DFT results

Formula & System & Functional & Remark & ε(+3/+2) − E_VBM of bixbyite In2O3 [eV] \\
\hline
an O vacancy with added 2 H near the interface of amorphous Al2O3 on bixbyite In2O3(001) & 7.3 Å into the bixbyite In2O3 from interface 1 & TASK & one site in one model; a metastable level in HSE06; the passivant doesn't stay bonded at the defect; the same calculation in HSE06 missed its lab check & 0.85 \\